Calculated properties

1. Ag1 Au1 Bi2 K4 (space group C2/m): GGA-PBE calculated VBM–CBM gap 0.80 eV
2. Cs2CaHgF6 (space group Fm-3m): SevenNet-l3i5 (machine-learned potential) average volume per atom 19.9 A^3/atom
3. B1 PbTe, neutral tellurium-on-lead antisite defect, 32-atom supercell, Te-rich conditions: PET-MAD-S 1.6 (machine-learned potential) defect formation energy 1.00 eV
4. CoNiSi4 (space group P4/mmm), Fe substituting for Ni, 1 in 4: GGA-PBE length of lattice vector a 3.801 Å, c 5.380 Å, ⟨d⟩ from the doped site to its 8 NNs 2.309 Å, atomic volume change ΔΩ/Ω0 -0.280 %
5. 4H-SiC, (10-10) slab, hydrogen-terminated film, 5.4 Å thick: HSE calculated VBM–CBM gap 4.22 eV [experiment: bulk SiC (4H, P63mc): band gap 3.25 eV (indirect)]
6. Co2 Hf1 Si2 W1 (space group Pmc21), (010) slab, 7.1 Å thick: PET-OMat-S (machine-learned potential) γ_surf 2.48 J m-2
7. 3R-NbS2 (space group R3m): GGA-PBEsol (remark: doubtful: it includes the strain energy of another functional's geometry) ΔEf -1.14 eV atom⁻¹ [experiment: NbS2 (phase not stated): formation enthalpy -356 kJ/mol (298.15 K)]
8. gamma-Ge3N4 (space group Fd-3m), aluminum replacing germanium (4-fold site), 1-in-12 replacement: GGA-PBE total spin moment per cell 0.987 μ_B, largest atomic spin magnetic moment 0.115 μ_B
9. As1 Sb1 Sn1 Zn1 (space group R3m), (11-20) slab, 10.6 Å thick: GGA-PBEsol ionization energy 4.85 eV
10. Br1 Cd2 Cl3 (space group Fmm2): PBE+D3(BJ) mean interatomic distance between bromine and its 2 nearest neighbouring atoms 2.611 Å
11. Hf1 Si4 Ti1 (space group Amm2), (010) slab, 7.2 Å thick: GGA-PBE E_vac − EF 4.53 eV
12. In1 N4 Sc2 Y1 (space group I4/mmm), (100) slab, 9.3 Å thick: HSEsol calculated minimum direct band gap 2.084 eV